{"formula": "zircon-type HfSiO4", "case": "Cu(Hf), charge -2, spin 1/2, about C2v symmetry, nucleus: Hf with 8 O at 2.01 to 2.30 Å, 3.57 Å from the atom with the most spin, mean of 2 alike", "xc": "DD-PBE0 on HSE06 geometries", "Voronoi spin population of the atom [electrons]": 0.000}
{"formula": "zinc-blende GaAs", "sg": "F-43m", "case": "Os on Ga's site, charge 0, spin 1/2, about C3v symmetry, nucleus: Ga with 4 As at 2.45 to 2.46 Å, 4.09 Å from the atom with the most spin, mean of 3 alike", "xc": "DFT-HSE06", "remark": "sensitive to the k-mesh", "Voronoi spin population of the atom [electrons]": 0.036, "local s-channel spin population (PAW-sphere projection) [electrons]": 0.014, "PAW-sphere p spin population of the atom [electrons]": 0.017, "d-projected spin magnetization within the atom's PAW sphere [electrons]": 0.003}
{"formula": "hafnium zirconium oxide HfZrO4", "sg": "Pc, No. 7", "case": "Al(Hf)–Sc(Hf), polar orthorhombic phase, Hf and Zr in alternate (001) planes, charge -1, spin 1/2, about C1 symmetry, nucleus: Sc with 7 O at 2.04 to 2.58 Å, part of the defect, 2.58 Å from the atom with the most spin", "xc": "DFT-HSE06", "remark": "this charge is never the stable one", "Voronoi spin population of the atom [electrons]": -0.002, "local s-channel spin population (PAW-sphere projection) [electrons]": -0.001, "d-projected spin magnetization within the atom's PAW sphere [electrons]": -0.003}
{"formula": "4H-SiC", "sg": "P63mc, No. 186", "case": "Be(Si)–Ti(Si), 4H polytype, charge -1, spin 1/2, on the hexagonal site of Si and the quasi-cubic site of Si, about C1 symmetry, nucleus: Si with 4 C at 1.86 to 1.90 Å, 1.86 Å from the atom with the most spin, the 2nd highest in isotropic coupling's size of 3 such", "xc": "DD-PBE0 on HSE06 geometries", "Voronoi spin population of the atom [electrons]": 0.005}
{"formula": "2H-AlN", "case": "Ge(Al)–Hf(Al), charge +1, spin 1/2, about C1 symmetry, nucleus: Hf with 4 N at 2.02 to 2.08 Å, part of the defect, 2.89 Å from the atom with the most spin", "xc": "PBEsol on HSE06 geometries", "remark": "this charge is never the stable one", "Voronoi spin population of the atom [electrons]": 0.167}
{"formula": "tetragonal SrTiO3", "sg": "I4/mcm", "case": "Pd on Ti's site, charge -1, spin 1/2, about C1 symmetry, nucleus: Pd with 6 O at 1.99 to 2.13 Å, part of the defect and with the most spin", "xc": "PBEsol on HSE06 geometries", "remark": "some of the distortion may be the host's own", "Voronoi spin population of the atom [electrons]": 0.544}
{"formula": "hexagonal La2O3", "sg": "P-3m1, No. 164", "case": "Ge(La)–V(O), charge 0, spin 1/2, on the O site with 4 La at a mean 2.39 Å, about Cs symmetry, nucleus: La with 6 O at 2.36 to 2.56 Å, 3.97 Å from the atom with the most spin, mean of 2 alike", "xc": "r2SCAN on HSE06 geometries", "remark": "this charge is never the stable one", "Voronoi spin population of the atom [electrons]": 0.032}
{"formula": "Si-I", "case": "Te(Si)–Te(Si), charge +1, spin 1/2, about C3v symmetry, nucleus: Te with 3 Si at 2.56 to 2.57 Å, part of the defect, 2.56 Å from the atom with the most spin", "xc": "r2SCAN on HSE06 geometries", "remark": "probably depends on the cell's size", "Voronoi spin population of the atom [electrons]": 0.023}
{"formula": "bixbyite Y2O3", "case": "Sb(Y), charge +1, spin 1/2, on the Y site with 6 O at a mean 2.28 Å, about C3 symmetry, nucleus: Y with 6 O at 2.24 to 2.32 Å, 4.02 Å from the atom with the most spin, mean of 3 alike", "xc": "r2SCAN on HSE06 geometries", "remark": "this charge is never the stable one", "Voronoi spin population of the atom [electrons]": 0.004}
{"formula": "monoclinic HfO2", "sg": "P21/c, No. 14", "case": "Lu(Hf)–Li(i), charge +1, spin 1/2, about C1 symmetry, nucleus: O with 1 Li at 1.80 Å, 2 Hf at 2.05 to 2.16 Å and 1 Lu at 2.21 Å, 2.82 Å from the atom with the most spin", "xc": "r2SCAN on HSE06 geometries", "Voronoi spin population of the atom [electrons]": 0.055}
{"formula": "beta-Si3N4", "sg": "P63/m", "case": "Mg on Si's site next to interstitial O, charge -1, spin 1/2, about Cs symmetry, nucleus: Si with 4 N at 1.72 to 1.75 Å, 2.76 Å from the atom with the most spin", "xc": "DD-PBE0 on HSE06 geometries", "Voronoi spin population of the atom [electrons]": 0.000}
{"formula": "zinc-blende SiGe", "case": "Ga(Si)–Ga(Si), an ordered alloy, charge -1, spin 1/2, about C2v symmetry, nucleus: Si with 4 Ge at 2.39 to 2.41 Å, 6.1 Å from the atom with the most spin, mean of 4 alike", "xc": "r2SCAN on HSE06 geometries", "remark": "the cell is far too small for this state", "Voronoi spin population of the atom [electrons]": 0.009}